[r2SCAN] NbW (space group P4/nmm), (100) surface, 11.3 Å film: mean distance to the nearest neighbour = 2.722 Å, distance between the film's outermost nuclei = 9.170 Å, shortest distance between two atoms = 2.664 Å